Compound; Symmetry; Functional; r2SCAN electron mean free path at 300 K, including any spin-orbit correction [nm]; Resistivity due to electron-phonon scattering at 300 K [micro-ohm cm]
Sc₅As₄Se; Immm; phonons alone in r2SCAN, at 300 K; 16.7; 17.78